Calculated properties

* sodium lithium hydride NaLi<sub>2</sub>H<sub>3</sub> (P-3m1), [11-20] axis strained uniaxially by -2%: GGA-PBEsol average lateral strain 0.262 %
* intermetallic AgAl (P-6m2), [0001] axis strained uniaxially by +0.8%: GGA-PBE average lateral strain -0.226 %
* CuS (P42/mmc), -3% uniaxial strain along [110]: r²SCAN average lateral strain 1.444 %
* niobium chromium germanide NbCrGe (P-62m), [0001] axis strained uniaxially by +1.5%: GGA-PBEsol average lateral strain -0.509 %